O-O-bond-conserving cleavage of the Si-N bond of Si(NH2)F2-N(SiH3)2 by anionic HO2⁻ in water (cluster model of silicon nitride), 3 added explicit waters, c(etchant) = 1 mol/L, along the associative path / ωB97M-V/C-PCM//B3LYP-D4 (remark: this method missed its lab check) / ΔGRC relative to isolated reactants (T = 25 °C) 27.7 kJ/mol / relative Gibbs energy of intermediate 1 (adduct, 25 °C, separated reactants = 0) -39.4 kJ/mol / free energy of the second transition state (2 hydrogen transfers) with respect to the isolated reactants at 25 °C -2.7 kJ/mol / Gibbs energy ΔG of the 2nd intermediate (addition complex) relative to the infinitely separated reactants at 25 °C -9.3 kJ/mol / Gibbs free energy of the third intermediate (adduct) relative to the separated reactants at 25 °C -4.0 kJ/mol / Gibbs free energy of the fourth intermediate (adduct) relative to the separated reactants at 25 °C -61.1 kJ/mol
bond-breaking step N2H4* → NH2NH* + hydrogen adatom on iridium (111) with a preadsorbed CO density of 7.8 nm⁻², A = 1.03 nm² / rev-vdW-DF2 (remark: this method missed its lab check on clean surfaces' barriers; the layer rearranges into a higher form than its reference, and a lower one may exist) / forward barrier Ea,fwd, referenced to the adsorbed reactant 0.87 eV / reverse reaction barrier with respect to separately adsorbed products 0.90 eV / change in apparent activation energy relative to the clean surface, both measured from the gas phase 0.41 eV
low-density amorphous InGaZnO4 (4.75 g/cm³), O atom (bonded to 2 In, 1 Ga and 1 Zn; 3.28 Å from the defect) at two interstitial H from a split H2 (charge 0; as one H on metal and a hydroxyl; the metals nearest to either H are Zn at 1.6 Å, Ga at 2.5 Å, Zn at 2.5 Å, Ga at 3.2 Å and In at 3.7 Å) / r2SCAN (remark: such values missed their lab check; a learned potential made the glass) / ¹⁷O QCC (C_Q) -3.69 MHz / quadrupolar asymmetry 0.55
wurtzite ZnO:Zr with 4.17% cation-site substitution and 4.17% of cation sites vacant for charge compensation, zero stress, one Zn44Zr2O48 SQS supercell, coherent switching path through the planar layered-hexagonal structure / r2SCAN+rVV10 (remark: this method missed its lab check; real films switch at far lower fields) / intrinsic coercive field from max. dE/dP along the path, forward switching 12.0 MV/cm / intrinsic coercive field from the maximum slope of the switching path, backward 11.0 MV/cm
V_Ga near the interface of pseudomorphic Al0.25Ga0.75N on GaN(0001), 1.6 Å into GaN from interface 2, N-polarity (000-1) face of GaN touching Al0.25Ga0.75N, 4 bonds to N / HISS (remark: one site in one model; the defect moves or rebonds away from this site; the same calculation in HSE06 missed its lab check) / effective correlation energy U for defect charge q = +3 1.16 eV
the reaction SiH4* + Cl* → SiH3* + HCl* on Si-terminated tetragonal MoSi2(112) precovered with 4.8 Cl per nm², 1.24 nm² cell / harmonic transition-state theory on rev-vdW-DF2 (remark: this method missed its lab check on clean surfaces' barriers; the surface itself rearranges; the layer rearranges into a higher form than its reference, and a lower one may exist) / log10 of the forward reaction rate per site in s⁻¹ at unit coverages and 200 °C -1.9 / log10 of the forward reaction rate per site in s⁻¹ at unit coverages and 300 °C 0.5 / log10 of the forward reaction rate per site in s⁻¹ at unit coverages and 400 °C 2.2 / log₁₀(k_−1/s⁻¹), reverse step, per site with θ = 1 for each reacting adsorbate, T = 300 °C 5.4
Si(111) (top Si atoms each bonded to one OH) after replacing 5.2 OH/nm² with F, cell area 1.15 nm² / HSE06//r2SCAN+rVV10 (remark: r2SCAN+rVV10 missed its lab check on level shifts) / highest occupied energy level in the top half of the slab with respect to vacuum -6.10 eV / E_LUMO − E_vac for the upper half of the slab -4.53 eV
the sublimation 1/3 Sn3(Me)6S3(s) → SnC2H6S(g), molecular crystal, space group P43212, 4 formula units per primitive cell / r2SCAN+rVV10//rev-vdW-DF2 (remark: the same calculation in rev-vdW-DF2 missed its lab check on differences between like compounds) / sublimation enthalpy ΔH_sub at 298 K 217.7 kJ/mol
monoclinic HfO2 (space group P21/c, monoclinic), indium–copper defect pair (In_Hf–Cu_i), charge +1, spin 1/2, about C1 symmetry, nucleus: Cu with 4 O at 1.90 to 1.93 Å, 1 In at 2.51 Å and 1 Hf at 2.58 Å, part of the defect and with the most spin / HSE06 (remark: transition-metal guests' couplings missed their lab check; much of the isotropic part may be the PAW potential's error; the orbital term is left out, and may be large) / ⁶³Cu HFC principal component of least magnitude -100 MHz / middle-magnitude principal ⁶³Cu HFCC -111 MHz / principal value of A(⁶³Cu) with the largest magnitude -889 MHz / core-electron part A1c of the ⁶³Cu contact hyperfine coupling -196 MHz
interstitial Ni in amorphous GeO2, charge state q = -1, electron chemical potential at midgap, average over the cells' most stable sites / PBEsol on r2SCAN geometries (remark: not checked against measurements; a learned potential made the glass; charge or spin leaves the guest in some cells) / solution energy referenced to bulk Ni 3.36 eV / dissolution energy with respect to a free Ni atom -2.10 eV
an O vacancy with added F near the interface of orthorhombic Hf0.5Zr0.5O2(100) on amorphous Al2O3, 0.7 Å into the amorphous Al2O3 from interface 1 / HSE06 (remark: one site in one model; not checked against measurements) / binding energy (positive if bound) relative to interstitial F 4.5 Å into the amorphous Al2O3 (Fermi level at the CBM of orthorhombic Hf0.5Zr0.5O2) 0.70 eV
4H-SiC, titanium–nitrogen defect pair (Ti_Si–N_i), 4H polytype, charge 0, spin 1/2, on the quasi-cubic site of Si, about Cs symmetry, nucleus: C with 4 Si at 1.85 to 1.90 Å, 2.56 Å from the atom with the most spin, mean of 2 alike / r2SCAN on HSE06 geometries / net spin within the atom's Voronoi cell 0.034 electrons
amorphous In-Ga oxide (In:Ga = 1:2), O atom (bonded to 2 Ga; 3.26 Å from the defect) at an O vacancy holding two H (charge +2; as one H on metal and a hydroxyl; the missing O was bonded to 3 Ga; nearest metals Ga at 1.8 Å, Ga at 2.3 Å, Ga at 2.7 Å, Ga at 3.0 Å and Ga at 3.0 Å) / LAK on r2SCAN geometries (remark: such values missed their lab check; a learned potential made the glass) / ¹⁷O QCC (C_Q) -6.26 MHz
c-BAs, tellurium incorporated on the arsenic sublattice (Te_As) / DD-RSH-CAM (remark: a further charge may be stable; this method missed its lab check) / highest stable defect charge state 1 e / lowest thermodynamically stable charge state 0.00 e
amorphous oxide with a metal composition of In:Ga:Zn = 1:2:1, O atom (bonded to 3 Ga; to 2 Ga without the defect; 3.86 Å from the defect) at interstitial H (charge -1; as H on metal; nearest metals Ga at 1.7 Å, In at 2.1 Å, Zn at 3.5 Å, Ga at 3.6 Å and Ga at 3.8 Å) / r2SCAN (remark: such values missed their lab check; a learned potential made the glass; usually not the lowest form at this charge; includes a lasting rearrangement of the glass) / ¹⁷O QCC (C_Q) 5.63 MHz / quadrupolar asymmetry 0.85
a shorted capacitor of polar (Pca21) Hf0.5Zr0.5O2 (001) between N-ended TiN(111) electrodes, 8 cation planes thick, ordered alloy, rock-salt TiN strained to fit the film, abrupt single-domain model, polarization counted from cubic fluorite, with 1/2 H added for each outermost cation at its top interface, polarized away from the top interface / TASK on r2SCAN+rVV10 geometries (remark: not checked against measurements; an electrode reconstructed; an electrode reconstructed in the reference capacitor) / Φn(top interface) − Φn(stoichiometric top interface) -0.78 eV
Ti substituting for Mo at the coincidence interface of tetragonal MoSi2(110) with β-Si3N4(0001), 1 solute per 0.53 nm², 3:1 surface unit cell match, twist angle 29.9°, Si3N4 strain 3.1% and 2.8% / r2SCAN (remark: this method missed its lab check; an idealized interface, with no sites tried inside the Si3N4; the fracture surfaces are metastable) / Rice-Wang change in work of separation per solute atom, solute on the MoSi2 fracture surface (negative if embrittling) -0.37 eV / areal change in work of separation caused by the solute (negative if embrittling), solute on the MoSi2 fracture surface -0.11 J/m^2
(10-10) face of β-Si3N4, initially adsorbate-free, following HBr uptake of 6.8 molecules/nm², cell area 1.32 nm² / r2SCAN+rVV10 (remark: a rebuilt layer, which a real surface needn't reach) / mean QTAIM (Bader) atomic charge in the starting surface, surface Si subsequently bonded to 1 added Br 3.12 e / mean net atomic charge (Bader) after modification, surface Si with 1 added Br neighbours 3.11 e / starting mean length of the surviving Si–N back bonds at surface Si to which 1 added Br will be bonded 1.661 Å / mean Si–N back-bond length after modification, intact back bonds of surface Si bonded to 1 added Br 1.715 Å
hydroxylated α-Al2O3 (0001) facet with bridge-bonded OH at a surface concentration of 15.3/nm², Cu atom (in C8H17Cu2N2; bonded to N and Cu, and to O of the surface; one of 2 alike) of the adsorbed product of the step O-H* + [Cu(iPr-amd)]2 → O-Cu2(iPr-amd)* + HiPr-amd (iPr-amd = N,N'-diisopropylacetamidinato), surface concentration Γ = 0.73 nm⁻² / r2SCAN+rVV10 (remark: the product may have lower forms) / copper–nitrogen bond length 1.85 Å / d(Cu–Cu) 2.47 Å / Cu(adsorbate)-O(surface) bond distance 1.88 Å / height along the surface normal, measured from the adsorbate-free slab's topmost heavy atom 1.8 Å
amorphous Ga-Zn-O with Ga:Zn = 2:1, Ga atom (bonded to 4 O; 3.09 Å from the defect) at interstitial H (charge +1; as a hydroxyl; nearest metals Ga at 2.3 Å, Zn at 2.5 Å, Zn at 2.5 Å, Ga at 2.9 Å and Ga at 3.1 Å) / r2SCAN (remark: not checked against measurements; a learned potential made the glass; without the cell's charged background, about 0.2 eV higher per unit of positive charge; with the core hole its sign may differ) / initial-state ΔBE(Ga 1s) vs. the Ga mean in the defect-free film 0.40 eV / initial-state Ga 1s core-level binding energy shift relative to the same atom in the defect-free structure 0.06 eV
bare (110) face of GaAs, surface Ga atom (bonded to 3 As, and to O of the adsorbate; 0.2 Å below the adsorbate-free surface's top heavy atom) beside the adsorbed product of the step H2O → OH* + H* (H2O dissociates at a bond to H), surface concentration Γ = 0.74 nm⁻² / HSE06 ΔSCF on r2SCAN+rVV10 geometries (remark: its lab check passed, but had no case like this; the product may have lower forms) / Ga 2p3/2 CLS relative to the substrate component -0.21 eV
the aqueous cleavage of the Si-N bond of Si(OSiH3)3-NHSiH3 (a cluster model of silicon oxynitride) by H2PO4⁻, 3 further explicit waters, etchant at 1 mol/L, associative path / r2SCAN-D4/SMD//B3LYP-D4 (remark: this method missed its lab check; ωB97M-V's Si-N barriers are far below those from measured etch rates) / maximum Gibbs energy rise from the reactants or any minimum to a later transition state at 25 °C 54.3 kJ/mol / common logarithm of the transition-state theory (TST) rate per bond per second in 1 molar etchant at 25 °C 3.3
C diffusion along the coincidence interface of Ir(111) with two sheets of graphene, 13:16 interface supercell, layers twisted by 13.9°, graphene lattice strained -0.5% and -0.5% / rev-vdW-DF2 (remark: the same calculation in r2SCAN missed its lab check; an idealized interface) / ΔE_seg (reference: most stable solute site in bulk Ir, negative = segregation favored) -2.02 eV
reaction Mo(CH2CHCH2)Cp(CO)2* → Mo(CH2CHCH2)Cp(CO)* + CO* on Mo(110) precovered with 11.4 O per nm², A = 1.75 nm² / harmonic transition-state theory on r2SCAN+rVV10//rev-vdW-DF2 (remark: the same calculation in rev-vdW-DF2 missed its lab check on clean surfaces' barriers; the layer rearranges into a higher form than its reference, and a lower one may exist; the layer has a lower arrangement that the search missed; only an estimate, as no saddle converged; may be too fast, as any rise to the separated fragments isn't counted) / log10 k_fwd (s⁻¹) at 200 °C -0.3 / log10 k_fwd (s⁻¹) at 300 °C 1.8 / log10 k_fwd (s⁻¹) at 400 °C 3.3
OH on alpha-cristobalite SiO2(101) bearing 4.9 surface Si-H bonds per nm², molecular adsorption, coverage 0.61 nm⁻² / RPBE-D3//r2SCAN+rVV10 (remark: not checked against measurements; at best metastable, as a reacted form is lower in r2SCAN+rVV10) / adsorption energy, defined as E(adsorbate/surface) − E(surface) − E(free adsorbate) -0.14 eV
wz-GaN:Mg,Sn with 12.5% Mg and 12.5% Sn as percentages of all cation sites, stress-free, single Ga36Mg6Sn6N48 special quasirandom structure, lowest-barrier path found without constraints for polarization reversal in 48 formula units / r2SCAN+rVV10 / saddle-point volume per cation site 24.38 Å3 / saddle-point c/a ratio 1.635 / theoretical band-gap energy (at the transition state) 1.2 eV
amorphous oxide with a metal composition of In:Ga:Zn = 5:1:3, In atom (with a share of the trapped electrons; neighbours O at 2.12, 2.14 and 2.16 Å; nearest metal Zn at 2.54 Å; 2.86 Å from the defect) at interstitial H (charge -1; as a hydroxyl; nearest metals Zn at 2.3 Å, In at 2.6 Å, Ga at 2.8 Å, In at 2.9 Å and Zn at 3.0 Å) / r2SCAN (remark: a learned potential made the glass; it may ionize in a larger cell; metals trap two of the electrons, and in HSE06 such forms are almost never as stable as charge +1) / defect-induced increase in the s-electron population of the atom's sphere 0.17
Ti(CH3)Cl3···CH3OH precursor complex on the gas-phase protolysis pathway to Ti(CH3O)Cl3 + CH4, 2S+1 = 1 / ωB97M-V//ωB97X-D3(BJ) (remark: not checked against measurements) / enthalpy relative to the separated reactants at 298 K -45.3 kJ/mol
VN (space group P-6m2), Ir migration by the vacancy mechanism, on N's site, paired with a vacancy of N / r2SCAN (remark: not checked against measurements; may not be converged with the cell's size; the host rearranges differently round the pair and the lone vacancy) / impurity–vacancy binding energy (positive if attractive) 1.58 eV
NiSi2 (space group Fm-3m, cubic), Bi impurity, element-rich limits at μi = μi(pure element) or where a vacancy formation energy reaches zero, other compounds neglected / RPBE on r2SCAN geometries (remark: the same calculation in r2SCAN missed its lab check; this route is in doubt) / Ni-rich equilibrium activation enthalpy of diffusion via V_Si, with its most stable site as the zero of energy 0.69 eV / equilibrium activation energy for diffusion by the Si vacancy mechanism, relative to its most stable site (Si-rich limit) 1.16 eV
bare NiAl(110), ordered monolayer of the phosphonic acid C10H6F17O3P (R-PO(OH)2 → RPO3H* + ½ H2, R = 1H,1H,2H,2H-perfluorodecyl), 2.47 molecules per nm², 2 per cell / optB88-vdW on rev-vdW-DF2 geometries (remark: this kind of calculation missed its lab check; such changes were mostly too negative; noisy by about 0.05 eV) / ΔΦ -0.25 eV
clean Pt(111), ordered monolayer of the carboxylic acid C12H22O2 (R-COOH → RCOO* + ½ H2, R = undec-10-enyl), 1-molecule cell, 3.75 molecules/nm² / r2SCAN+rVV10 on rev-vdW-DF2 geometries (remark: this kind of calculation missed its lab check; such changes were mostly too negative) / ΔΦ -1.66 eV